Computed values

| Compound | Functional | Remark | Result |
|---|---|---|---|
| the reaction cyclo[C(CH2CH3)(O)CCCHCH]* + O* → cyclo[C(CH2CH3)(O)CCCCH]* + OH* on Ru(10-15) | harmonic transition-state theory on optB88-vdW//rev-vdW-DF2 | the same calculation in rev-vdW-DF2 missed its lab check on barriers | log10 of the forward rate constant in site⁻¹ s⁻¹ at 200 °C and unit coverages -5.1; log10 of the forward rate constant in site⁻¹ s⁻¹ at 300 °C and unit coverages -1.8; log10 of the forward rate constant in site⁻¹ s⁻¹ at 400 °C and unit coverages 0.5; log10 k_b (s⁻¹ per site, unit coverages) at 300 °C 1.8 |
| loss of one H atom from adsorbed CH2NH2 to the Mo(110) surface, leaving CHNH2* and H* | harmonic transition-state theory on optB88-vdW//rev-vdW-DF2 | the same calculation in rev-vdW-DF2 missed its lab check on barriers | log10 of the forward rate constant in s⁻¹ at 200 °C 7.5; log10 of the forward rate constant in s⁻¹ at 300 °C 8.5; log10 of the forward rate constant in s⁻¹ at 400 °C 9.1; log10 k_b (s⁻¹ per site, unit coverages) at 300 °C 5.1 |